| compound | space group | case | functional | calculated bandgap [eV] | observed |
|---|---|---|---|---|---|
| BP | P6_3/mmc, hexagonal | under biaxial strain of -1.5% in the (0001) plane | HSE06 | 1.1 | unstrained BP (adamantine, F-43m): band gap = 2.0 eV (300 K) |